Simulation summary

r2SCAN+rVV10 run on amorphous SiO2 with a methylated surface, used as a model of SiOCH, having 2.8 Si-CH3 and 1.4 OH per square nanometer, reaction O-H* + SiH(NMe2)3 → O-Si(NMe2)3* + H2 (SiH(NMe2)3 = tris(dimethylamino)silane), lateral cell area: 1.45 nm² (remark: one patch of a glass that a learned potential made; the slab may have a lower form) finished: Bader partial charge on the reacting O atom in the transition-state structure = -1.55 e, Bader partial charge on the reacting Si atom in the transition-state structure = 3.16 e
r2SCAN+rVV10 run on amorphous Al2O3 surface with an OH density of 7.2 nm⁻², reaction Mo(MeCp)(CO)2(NO) → Mo(MeCp)(CO)(NO)* + CO (Mo(MeCp)(CO)2(NO) = dicarbonyl(methylcyclopentadienyl)(nitrosyl)molybdenum), lateral cell area: 1.11 nm² (remark: one patch of a glass that a learned potential made; the slab has a lower form) finished: Bader partial charge on the reacting O atom in the transition-state structure = -1.35 e, Bader partial charge on the reacting Mo atom in the transition-state structure = 1.71 e, Bader partial charge on the reacting C atom in the transition-state structure = 1.05 e